Computed values

[r2SCAN+rVV10] hydroxylated α-Al2O3(0001), with 15.3 bridging OH per nm², band of the umbrella of CH3 bonded to N (2 modes per cell) at the reacting site before the step O-H* + O-SiMe2(NMe2)* → (O)2SiMe2* + HNMe2 (earlier: SiMe2(NMe2)2 binds at O-H and loses NMe2 as HNMe2), 1.4 nm² cell (remark: such values missed their lab check in r2SCAN+rVV10): ν̃_harm of the band's lowest-wavenumber component = 1425 1/cm, upper end of the band's harmonic frequency range = 1452 1/cm